When ScInN2 (space group P4/mmm) (at 1.5 GPa) is calculated with GGA-PBE, the lowest optical phonon frequency at Γ (imaginary shown as negative) is 146.8 1/cm.